DFT results

hydroxyl-terminated wurtzite ZnO(0001) with bridging OH at a surface density of 5.6 nm⁻², surface Zn atom (bonded to 3 O, and to O of the adsorbate; 1.4 Å below the adsorbate-free surface's top heavy atom; one of 2 alike) beside intact adsorbed Mo(CO)6, surface coverage 0.92 nm⁻² | PBEsol ΔSCF on r2SCAN+rVV10 geometries (remark: its lab check passed, but had no case like this; the slab has an unscreened polarization field; the slab's own field lowers the top's lines by roughly 0.2 eV against the substrate's; its calibration, in a metal, may not carry over; a bond of the surface opens) | binding energy E_b of the zinc 2p3/2 level with respect to the vacuum level of the surface without adsorbates (calibrated to one measured line): 1024.27 eV